Simulation summary

[ωB97M-V/SMD//B3LYP-D4 with no outer waters] [VO(NH₃)(OH)(H₂O)₃]+ in aqueous media, spin-1/2, in a distorted octahedral environment: Wiberg bond index (WBI) for V–N(ammonia) = 0.41, Wiberg index of the vanadium–oxo bond = 2.01, V–hydroxido Wiberg BO = 0.71, smallest V–O(water) Wiberg bond index (WBI) = 0.16, largest Wiberg index between vanadium and any aqua ligand = 0.29